Computed values

Si₄GeC₃ (space group P4̄3m) was studied in PW91 (remark: doubtful: it includes the strain energy of another functional's geometry), where its energy of mixing ΔE_mix (reference states: SiC and SiGe, both in space group F4̄3m) equals 403.4 meV per atom.